When the Y$_{3}$ZnGa$_{3}$Ge$_{2}$ (10$\bar{1}$0) surface (No. 189) (d$_{slab}$ = 18.3 Å) is calculated with r²SCAN, the workfunction is 3.0 eV.

When MgCd4Se5 (Cm) is calculated with r²SCAN, the ΔH$_{f}$ is -0.9 eV per atom.

When Pt4LiCu11 (Pmmm) (middle pair) is calculated with SevenNet-l3i5 (machine-learned potential), the E$_{int}$ of the pair (< 0 for attraction) is 0.048 eV.

We ran HSE06 on a neutral Al vacancy (site 2 of 2) in RuPt2CuAl2 (P-4m2) (24-atom cell) and found that its electronic density of states near the Fermi level (within about 0.4 eV) is 0.511 states/eV per atom.

We ran SCAN on the PtSe (101) surface (No. 84) (d$_{slab}$ = 9.6 Å) and found that its CBM depth below vacuum is 5.1 eV.

We ran PET-OMat-S (machine-learned potential) on I at the Se position (I$_{\mathrm{Se}}$) (next to 4 Cd) in Cd$_{3}$Hg$_{3}$S$_{4}$Se$_{2}$ (No. 156) (sublattice concentration 1/6) and found that its energy of substitution is 0.2 eV.

When a neutral native S interstitial (S$_{\mathrm{i}}$) in Zr$_{3}$AlS (No. 63) (30-atom simulation cell) is calculated with LDA, the electronic density of states near the Fermi level (within about 0.4 eV) is 0.621 states/eV per atom.

When the La$_{2}$BiTe (101) surface (No. 141) (d$_{slab}$ = 11.6 Å) is calculated with PET-MAD-S 1.6 (machine-learned potential), the γ$_{surf}$ is 0.8 J/m^2.

When Br at the Se position (Br$_{\mathrm{Se}}$) (site 1 of 6) in Cd$_{2}$Zn$_{2}$Se$_{3}$Te (No. 8) (sublattice concentration 1/12) is calculated with PET-OMat-S (machine-learned potential), the energy of substitution is 0.3 eV.

When Ge at the Sb position (Ge$_{\mathrm{Sb}}$) (site 5 of 5) in In$_{2}$Al$_{6}$As$_{3}$Sb$_{5}$ (No. 160) (sublattice concentration 1/15) is calculated with HSE06, the calculated max. energy gap near E$_{F}$ is 0.730 eV and the calculated ε(lowest unoccupied) − ε(highest occupied) is 0.000 eV.

When ZrNbSn (I4/mmm) is calculated with OFR2 (remark: doubtful: it includes the strain energy of another functional's geometry), the ΔH$_{f}$ is -0.4 eV per atom.

When a neutral Ag-on-La antisite defect (Ag$_{\mathrm{La}}$) (14-fold site) in Mg$_{5}$La$_{6}$Ag (No. 65) (36-atom simulation cell) is calculated with HSE12s, the electronic density of states near the Fermi level (within about 0.4 eV) is 0.899 states/eV per atom.

We ran PBEsol on a neutral Fe vacancy defect (Vac$_{\mathrm{Fe}}$) (next to 1 Co and 5 Fe) in Nb$_{3}$Fe$_{7}$CoAl (No. 156) (36-atom simulation cell) (remark: not the ground state; doubtful) and found that its electronic density of states near the Fermi level (within about 0.4 eV) is 1.114 states/eV per atom, its spin polarisation near the Fermi level is 3.53 %, its total magnetization of the cell is 8.346 μB and its maximum atom-resolved spin moment is 1.526 μB.

When Zr$_{3}$Nb$_{3}$Sn$_{2}$Pb (No. 189) is calculated with LDA, the electronic density of states near the Fermi level (within about 0.4 eV) is 1.018 states/eV per atom.

We ran r²SCAN on Pt at the Si position (Pt$_{\mathrm{Si}}$) in stishovite (SiO$_{2}$) (sublattice concentration 1/16) and found that its energy of substitution is 7.9 eV.

When Ni at the Al position (Ni$_{\mathrm{Al}}$) in LaGa$_{6}$Al (No. 123) (sublattice concentration 1/4) is calculated with r2SCAN+rVV10, the electronic density of states near the Fermi level (within about 0.4 eV) is 0.331 states/eV per atom.

When NiWP2 (P63/mmc) is calculated with HSEsol, the electronic density of states near the Fermi level (within about 0.2 eV) is 0.188 states/eV per atom.

When I at the Se position (I$_{\mathrm{Se}}$) in RuAsSe (No. 14) (sublattice concentration 1/12) is calculated with r²SCAN, the lattice constant a is 6.143 Å, the lattice parameter b is 6.104 Å, the cell length c is 6.200 Å, the ⟨d⟩ from the doped site to its 4 NNs is 2.601 Å and the volumetric strain based on volume per atom is 1.674 %.

We ran MACE-MPA-0 (machine-learned potential) on a neutral Te interstitial in Hg7ZnTe8 (Amm2) (32-atom cell, from the pure elements) (remark: doubtful: the cell, or its vacuum, may be too small for this result) and found that its E$_{f}$ is 1.4 eV.

When the (100) surface of PtAu (Cmmm) (5.6 Å film) is calculated with r2SCAN+SOC (remark: doubtful), the electronic density of states near the Fermi level (within about 0.2 eV) is 0.765 states/eV per atom.

When the Ga$_{5}$PAs$_{4}$ (100) surface (No. 119) (d$_{slab}$ = 6.0 Å) is calculated with WC, the E$_{vac}$ − E$_{VBM}$ is 5.1 eV.

When the PdNi$_{2}$Zn$_{3}$ (110) surface (No. 123) (d$_{slab}$ = 3.9 Å) is calculated with PBEsol (remark: doubtful), the electronic density of states near the Fermi level (within about 0.2 eV) is 0.487 states/eV per atom.

When the Sc$_{3}$Se (100) surface (No. 82) (d$_{slab}$ = 11.0 Å) is calculated with HSE06, the workfunction is 2.9 eV.

When a two-dimensional structure of In$_{2}$Po$_{5}$ (No. 12) (thickness 1 layer) is calculated with rVV10, the CBM depth below vacuum is 4.3 eV.

When the (101) surface of PdAgSn4 (P4/mmm) (11.4 Å film) is calculated with r2SCAN+SOC, the workfunction is 4.3 eV.

We ran r2SCAN+SOC on Pb at the Y position (Pb$_{\mathrm{Y}}$) in YB$_{6}$ (No. 221) (sublattice concentration 1/8) and found that its energy of substitution is 4.6 eV.

We ran r²SCAN on Co$_{2}$Pt$_{3}$Ni$_{2}$ (No. 160) and found that its electronic density of states near the Fermi level (within about 0.4 eV) is 0.927 states/eV per atom, its spin polarisation near the Fermi level is -63.63 % and its maximum atom-resolved spin moment is 2.032 μB.

We ran HSE06 on ZrVO4F (C2/m) and found that its lattice constant a is 8.995 Å, its lattice parameter b is 6.763 Å and its cell length c is 6.491 Å.

We ran r²SCAN on a neutral vanadium-on-Ir antisite defect in V$_{7}$Ir (No. 139) (V-rich limit, 32-atom supercell) and found that its E$_{f}$ is -0.1 eV.

When the Rb$_{2}$HgO$_{2}$ (110) surface (No. 139) (d$_{slab}$ = 11.6 Å) is calculated with HSE12s+SOC, the calculated energy band gap is 3.7 eV.

We ran r²SCAN on vanadium at the Mg position in chalcopyrite MgGeAs$_{2}$ (sublattice concentration 1/10) and found that its lattice constant a is 5.953 Å, its cell length c is 11.10 Å, its ⟨d⟩ from the doped site to its 4 NNs is 2.512 Å and its volumetric strain based on volume per atom is -0.360 %.

In the lab, Cu2O (Pn-3m) shows an ionisation energy of 5.4 eV. We ran r2SCAN+D4 on the Cu$_{2}$O (100) surface (No. 63) (d$_{slab}$ = 7.4 Å) and found that its E$_{vac}$ − E$_{VBM}$ is 5.4 eV.